First-principles data

r2SCAN gives TiMgCu$_{2}$Se$_{4}$ (I$\bar{4}$2m) a formation energy of -0.87 eV per atom.
r²SCAN+rVV10 gives VAuBaTe$_{3}$ (P2$_{1}$/m) a formation energy of -0.89 eV per atom.
r²SCAN+U gives InCuBaF$_{7}$ (C2/c) a formation energy of -2.98 eV per atom.
r²SCAN+rVV10 gives Ag$_{2}$Sr$_{3}$Br$_{8}$ (C2/m) a formation energy of -1.75 eV per atom.